Calculated properties

| Crystal | Symmetry | Method | Enthalpy of formation [eV atom⁻¹] |
|---|---|---|---|
| Ca6Cu2AuBi3 | Immm | DFT-PBEsol | -0.6 |
| trigonal AsAuBi | P3m1, trigonal | RPA@r2SCAN | 0.1 |